{"compound": "O impurity at the fcc Cu Σ9 (221)[1-10] symmetric tilt GB", "system": "interstitial occupancy, solute areal density of 5.21×10¹⁴ cm⁻²", "method": "r2SCAN", "shortest O-Cu distance [Å]": 2.03, "shortest O-O distance [Å]": 2.53, "Bader charge of the O solute [e]": -1.09, "expansion normal to the boundary, relative to the clean one [Å]": 0.17}